| Crystal | Symmetry | Case | Method | Remark | Surface energy γ [J/m^2] |
|---|---|---|---|---|---|
| Be23Si5N22 | Pm | (10-1) surface | r2SCAN | may be polar | 1.97 |
| V6InGa (112) | P4/mmm | - | r2SCAN | - | 2.16 |
| CuMn3F8 (111) | C2/m | - | r2SCAN+U | - | 0.41 |
| chalcopyrite CdSnAs2 (211) | I-42d | - | r2SCAN+rVV10 | - | 0.72 |
| TiW7 (102) | P4/mmm | - | r2SCAN | - | 3.67 |
| PrCd3 | Fm-3m | (311) surface | PBEsol | - | 0.94 |
| Be5P3 | I-4m2 | (107) surface | r2SCAN+rVV10 | perhaps lowered by a distortion | 0.40 |
| Ni2Pd3 (001) | P4/nmm | - | r2SCAN | - | 1.61 |
| Li2Mn2GaTe5 (011) | P1 | - | r2SCAN | - | 0.33 |
| K4CdAsP | R3m | (0001) surface | r2SCAN | - | 0.18 |
| W3Si4 (112) | I4/mmm | - | r2SCAN | - | 2.62 |
| Hg3Cd4Te6I2 (310) | Cm | - | r2SCAN | - | 0.17 |
| CaSmAlTiO6 (11-2) | Pc | - | r2SCAN | - | 1.49 |
| ZrNb3Mn8 (11-2) | Cm | - | r2SCAN | - | 2.45 |
| CsIBr2 (010) | Pnma | - | r2SCAN+rVV10 | - | 0.15 |
| C5H4 (010) | P1 | - | r2SCAN+rVV10 | - | 0.13 |
| FeIr3 (221) | Pm-3m | - | r2SCAN | - | 2.58 |
| Cu3Sn (001) | Pmma | - | PBEsol | - | 0.86 |
| InGaSnO5 (20-3) | P2/m | - | r2SCAN | may be polar | 1.07 |
| Mg2SiO4 (001) | I-42d | - | r2SCAN | - | 1.32 |
| Y2Fe3RhGe4 (001) | P-4m2 | spin polarization neglected | PBEsol | - | 1.49 |
| KBiScOsO6 | R3 | (02-21) surface | r2SCAN | may be polar | 1.03 |
| ZrMn2Ir3 (10-12) | P-3m1 | - | r2SCAN | - | 2.20 |
| K4CdSbAs (11-20) | R3m | - | r2SCAN | - | 0.29 |